Q: What does HSE06 on r²SCAN+rVV10 geometries give for a substrate-free Hf0.5Zr0.5O2 film with a thickness of 3 cation layers, cut parallel to the (100) plane of the polar Pca21 crystal (polar c axis, layer-by-layer Hf/Zr ordering, no adsorbates) (remark: not checked against measurements; it may have no barrier to the lower form; only metastable)?
A: The surface energy per unit area (mean of both faces) is 1.84 J/m2, the energy measured from that of the bulk P21/c monoclinic structure is 1041.7 meV per cation and the vacuum level offset ΔE_vac (positive polar face minus negative polar face) is -0.14 eV.